We ran DFT (PBEsol) on a ZnSiSb₂(112̄0) slab [No. 160] (4.3-Å-thick slab) and found that its electron affinity is 4.3 eV. We ran DFT (r2SCAN) on S_Se× (site 1 of 5) in Cd₃Hg₃SSe₅ [No. 156] (36-atom host supercell) and found that its calculated gap between filled and empty levels is 0.055 eV. When InAlAsBi [No. 25] is calculated with DFT (PBEsol), the volume is 30 Å³ per atom. When a SrCaCd₄Sb₄(010) slab [No. 12] (4.7-Å-thick slab) is calculated with DFT (r2SCAN), the electron affinity is 3.1 eV.